DFT results

With hybrid DFT (HSE06), we obtain for a regular As-As bond with added O near the interface of Al2O3 on As-terminated In0.5Ga0.5As(001) (1.2 Å into the In0.5Ga0.5As from interface 1, the upper As-terminated (001) face of In0.5Ga0.5As against Al2O3) (remark: one site in one model; shallow levels aren't counted; the passivant doesn't stay bonded at the defect; the defect moves or rebonds away from this site; includes a wider rearrangement of the stack) a stable charge with the Fermi level at the VBM of In0.5Ga0.5As of 1 e and a stable charge with the Fermi level at the CBM of In0.5Ga0.5As of -2 e.